At the PBE level, CSi7 (R3) (+0.8% biaxial strain in the (0001) plane) shows a near-Fermi-level density of states (DOS, window half-width ≈ 0.2 eV) of 0.121 states/eV per atom, an E$_{strained}$ − E$_{unstrained}$ of 1.235 meV per atom and a mean biaxial stress (tension positive) of 1.552 GPa. According to PBE, intermetallic Fe$_2$Co$_3$Au$_3$ (Pmmm, no. 47) has a near-Fermi-level density of states (DOS, window half-width ≈ 0.2 eV) of 0.844 states/eV per atom, a near-E$_F$ spin polarization of -66.01 % and a largest local magnetic moment (spin contribution) of 3.024 μ_B. According to LAK, D019 SnFe$_3$ (P6$_3$/mmc, no. 194) (no spin) has a near-Fermi-level density of states (DOS, window half-width ≈ 0.2 eV) of 2.982 states/eV per atom. At the rev-vdW-DF2 level, PdMoSe$_4$ (palladium molybdenum selenide) (P2/m, no. 10) (on the lattice of PtMoSe4) shows a near-Fermi-level density of states (DOS, window half-width ≈ 0.2 eV) of 0.668 states/eV per atom. At the PBEsol level, calcium metaplumbate (CaPbO$_3$) (Pm$\bar{3}$m, no. 221) (remark: doubtful) shows a near-Fermi-level density of states (DOS, window half-width ≈ 0.2 eV) of 0.077 states/eV per atom. At the revPBE level, intermetallic TiMo (Cmmm, no. 65) (-1% biaxial strain in the (001) plane) shows a near-Fermi-level density of states (DOS, window half-width ≈ 0.2 eV) of 1.274 states/eV per atom and a mean Fermi velocity ⟨v$_F$⟩ of 4.247 10⁵ m/s. At the r2SCAN level, MoZr$_2$HfC$_2$N$_2$ (Cm, no. 8) shows a near-Fermi-level density of states (DOS, window half-width ≈ 0.2 eV) of 0.450 states/eV per atom. At the r2SCAN level, intermetallic Ti$_2$Ga (P6$_3$/mmc, no. 194) shows a near-Fermi-level density of states (DOS, window half-width ≈ 0.2 eV) of 1.065 states/eV per atom. According to PBEsol, intermetallic WCo$_3$PtNi$_3$ (P$\bar{4}$m2, no. 115) (+2% uniaxial strain along [110]) has a near-Fermi-level density of states (DOS, window half-width ≈ 0.2 eV) of 1.099 states/eV per atom, a near-E$_F$ spin polarization of -43.62 %, a largest local magnetic moment (spin contribution) of 0.931 μ_B, an E$_{strained}$ − E$_{unstrained}$ of 4.709 meV per atom and a uniaxial stress (+ tensile, − compressive) of 6.464 GPa. According to r2SCAN, ZrWMo$_2$N$_4$ (zirconium tungsten molybdenum nitride) (P2/m, no. 10) (at 4.5 GPa) has a near-Fermi-level density of states (DOS, window half-width ≈ 0.2 eV) of 0.441 states/eV per atom. At the LDA level, Li2CaSnO4 (P-3m1) (remark: doubtful) shows a near-Fermi-level density of states (DOS, window half-width ≈ 0.2 eV) of 0.158 states/eV per atom. According to LDA, a sheet of MoZrSe2Te2 has a near-Fermi-level density of states (DOS, window half-width ≈ 0.2 eV) of 0.624 states/eV per atom and a largest local magnetic moment (spin contribution) of 0.000 μ_B. At the PBEsol level, HfSnSe4 (P-4m2) shows a near-Fermi-level density of states (DOS, window half-width ≈ 0.2 eV) of 0.202 states/eV per atom. At the PBE level, WNbTiHfN$_4$ (P2/m, no. 10) shows a near-Fermi-level density of states (DOS, window half-width ≈ 0.2 eV) of 0.427 states/eV per atom. At the TPSS level, intermetallic Au$_2$Al$_5$ (I4/mmm, no. 139) (at 8 GPa) shows a near-Fermi-level density of states (DOS, window half-width ≈ 0.2 eV) of 0.322 states/eV per atom. According to LDA, Ba$_2$BiNbO$_6$ (barium bismuth niobium oxide) (P4/mmm, no. 123) (at 7.5 GPa) has a near-Fermi-level density of states (DOS, window half-width ≈ 0.2 eV) of 0.139 states/eV per atom. At the PBEsol level, antimony tetroxide (SbO$_2$) (Fm$\bar{3}$m, no. 225) shows a near-Fermi-level density of states (DOS, window half-width ≈ 0.2 eV) of 0.479 states/eV per atom, a mean Fermi velocity ⟨v$_F$⟩ of 3.810 10⁵ m/s and an energy difference ΔE with respect to the C2/c phase of 361.4 meV per atom. According to PBE, MoW$_4$CAs$_4$ (P3m1, no. 156) (-0.75% biaxial strain in the (11-20) plane) has a near-Fermi-level density of states (DOS, window half-width ≈ 0.2 eV) of 0.472 states/eV per atom, an E$_{strained}$ − E$_{unstrained}$ of 2.041 meV per atom and a mean biaxial stress (tension positive) of -3.175 GPa. At the PBE level, Hf$_2$Ba$_2$P$_3$I$_3$ (P$\bar{6}$m2, no. 187) shows a near-Fermi-level density of states (DOS, window half-width ≈ 0.2 eV) of 0.235 states/eV per atom. At the PBE level, NbTiSiGe (Pmmm, no. 47) (+2% uniaxial strain along [001]) shows a near-Fermi-level density of states (DOS, window half-width ≈ 0.2 eV) of 0.559 states/eV per atom. According to PBE, intermetallic TaCd$_3$ (Pm$\bar{3}$m, no. 221) has a near-Fermi-level density of states (DOS, window half-width ≈ 0.2 eV) of 0.393 states/eV per atom and a mean Fermi velocity ⟨v$_F$⟩ of 5.114 10⁵ m/s. At the PBE level, B2 CoGa (Pm-3m) shows a near-Fermi-level density of states (DOS, window half-width ≈ 0.2 eV) of 0.635 states/eV per atom and a mean Fermi velocity ⟨v$_F$⟩ of 2.693 10⁵ m/s. At the PBE+D3(BJ) level, Ag$_6$ZnSi (silver zinc silicide) (Pmm2, no. 25) (+2.25% biaxial strain in the (001) plane) shows a near-Fermi-level density of states (DOS, window half-width ≈ 0.2 eV) of 0.258 states/eV per atom. According to PBE, IrPdNi₂Si₄ (Pm, no. 6) has a near-Fermi-level density of states (DOS, window half-width ≈ 0.2 eV) of 0.278 states/eV per atom. According to RPBE, BaMgBiCl (barium magnesium bismuth chloride) (P4/nmm, no. 129) (at 0.5 GPa) has a near-Fermi-level density of states (DOS, window half-width ≈ 0.2 eV) of 0.234 states/eV per atom. At the PBE level, TaSiGe$_2$ (P3m1, no. 156) shows a near-Fermi-level density of states (DOS, window half-width ≈ 0.2 eV) of 0.704 states/eV per atom and a mean Fermi velocity ⟨v$_F$⟩ of 2.529 10⁵ m/s. According to PBEsol, TiMnN (titanium manganese nitride) (I$\bar{4}$m2, no. 119) has a near-Fermi-level density of states (DOS, window half-width ≈ 0.2 eV) of 0.541 states/eV per atom, a near-E$_F$ spin polarization of -5.52 % and a largest local magnetic moment (spin contribution) of 3.031 μ_B. At the LDA level, ordered W$_{0.5}$Mo$_{0.5}$C (P6$_3$/mmc, no. 194) shows a near-Fermi-level density of states (DOS, window half-width ≈ 0.2 eV) of 0.288 states/eV per atom. At the PBE level, intermetallic TmYAg$_2$ (Fm$\bar{3}$m, no. 225) (+1.5% biaxial strain in the (111) plane, other dimensions held) shows a near-Fermi-level density of states (DOS, window half-width ≈ 0.2 eV) of 2.395 states/eV per atom, a mean Fermi velocity ⟨v$_F$⟩ of 1.570 10⁵ m/s, a near-E$_F$ spin polarization of -72.42 %, a largest local magnetic moment (spin contribution) of 1.324 μ_B, an E$_{strained}$ − E$_{unstrained}$ of 4.495 meV per atom and a mean biaxial stress (tension positive) of 1.968 GPa. At the PBE level, TiVO$_4$ (titanium vanadium oxide) (Cmmm, no. 65) (+2% biaxial strain in the (001) plane) (remark: doubtful: the average over energy may be far from the value at the Fermi level itself, and can even change the other way) shows a near-Fermi-level density of states (DOS, window half-width ≈ 0.2 eV) of 0.444 states/eV per atom. At the WC level, a sheet of tantalum disulfide (TaS$_2$) shows a near-Fermi-level density of states (DOS, window half-width ≈ 0.2 eV) of 0.757 states/eV per atom. According to PBEsol, intermetallic IrAl$_3$ (P6$_3$/mmc, no. 194) has a near-Fermi-level density of states (DOS, window half-width ≈ 0.2 eV) of 0.240 states/eV per atom.